Calculations on the (11-20) surface of GaAlN2 (space group R3m) (6.3 Å film) with DFT (PBEsol) yield a VBM depth below vacuum of 5.8 eV. Calculations on the (001) TiGeSi surface (space group C2/c) (8.7 Å film) with RPBE yield a vacuum work function of 3.7 eV. Calculations on the point defect Ga_Al in FeSi-type PtAl (12.5% Ga) with DFT (PBE) yield a DOS near EF (about ±0.4 eV) of 0.185 states/eV per atom. Calculations on Ga₂TeSe (space group R3̄m) with PBE+D3(BJ) (remark: doubtful: it includes the strain energy of another functional's geometry) yield a formation enthalpy of -0.3 eV/atom. Calculations on a sheet of HfSSe (space group Cm) (1 layer) with GLLB-SC yield a harmonic mean of the directional hole effective masses of 0.250 m_e. Calculations on the (001) ZrSi2-type HfGe₂ surface (9.4 Å film) with DFT (PBEsol) yield a DOS near EF (about ±0.2 eV) of 0.346 states/eV per atom. Calculations on As substituting for N (next to 3 Hf and 3 Zr) in Hf2Zr3N5 (space group C2/m) (1 in 15) with DFT (PBE) yield a DOS near EF (about ±0.4 eV) of 0.334 states/eV per atom. With MACE-MPA-0 (machine-learned potential), we obtain for Ta₈BC₃ (space group P422) an atomic volume of 13 A^3/atom. With DFT-LDA, we obtain for the (001) rocksalt ScN surface (8.9 Å film) a computed band-gap energy of 0.0 eV. As measured, bulk ScN (Fm-3m) has a band gap of 0.9 eV. Calculations on the (100) MoGeSi surface (space group I4mm) (6.5 Å film) with DFT (PBEsol) yield a nearest-neighbor distance averaged over all atoms of 2.561 Å, a separation of the film's two opposite outermost atomic planes of 5.009 Å and a minimum atomic pair distance r_min of 2.516 Å. With DFT (PBE), we obtain for the (110) MoReS₂Te₂ surface (space group Imm2) (15.0 Å film) (remark: doubtful: it includes the strain energy of another functional's geometry) a surface energy γ of 0.4 J m⁻². Calculations on the (11-20) surface of 1H-CaAlSi (space group P-6m2) (6.3 Å film) with DFT (PBE) yield a vacuum work function of 4.0 eV. With PBE+D3, we obtain for the point defect Agᵢ (q = 0) in chlorargyrite (AgCl) (32-atom cell) a computed largest gap near EF of 0.623 eV and a computed HOMO-LUMO energy gap ΔEHL of 0.000 eV. Experimentally, undoped AgCl (Fm-3m) has a band gap of 3.2 eV (indirect). With WC, we obtain for the (010) facet of lautite (CuAsS) (3.8 Å film) a computed band-gap energy of 0.0 eV. Calculations on double perovskite Sr₂AlTaO₆ (space group Fm3̄m) with HSE06@PBE yield a computed band-gap energy of 5.4 eV. With DFT-LDA, we obtain for Sc₃In₃AlGaN₈ (space group Cm) an average nearest-neighbor distance around Sc (CN = 6) of 2.215 Å.